Simulation summary

MnGaTaO6 (manganese gallium tantalum oxide) in P4_2nm, tetragonal by r²SCAN+U and HSE06 -> band center of the strongest IR absorption 560 cm-1, intensity of the strongest IR band 3190 km/mol, total IR intensity 12448 km/mol, highest LO frequency of the IR-active modes 830 cm-1
Hg3AsSe4Br in P6_3mc, hexagonal by r²SCAN+rVV10 and r²SCAN -> band center of the strongest IR absorption 139 cm-1, intensity of the strongest IR band 379 km/mol, total IR intensity 1136 km/mol, highest LO frequency of the IR-active modes 272 cm-1